First-principles data

* Mn$_2$VO$_5$ [C2/c]: r²SCAN largest atomic moment 3.94 μB, magnetisation 0.00 T, lead of parallel spins over the best other order -37 meV per magnetic atom
* Ta$_3$VS$_6$ [P6$_3$22]: r2SCAN+rVV10 (remark: the magnetic order is undecided) largest atomic moment 1.80 μB, magnetisation 0.00 T, size of the spin polarisation at Fermi level 0.00 %, lead of parallel spins over the best other order -4 meV per magnetic atom
* MgNi$_4$O$_6$ [Cmcm]: r²SCAN largest atomic moment 1.59 μB, magnetisation 0.00 T, size of the spin polarisation at Fermi level 0.00 %, lead of parallel spins over the best other order -42 meV per magnetic atom
* BiMg$_2$FeO$_6$ [R3]: r2SCAN+U largest atomic moment 3.97 μB, magnetisation 0.00 T, lead of parallel spins over the best other order -12 meV per magnetic atom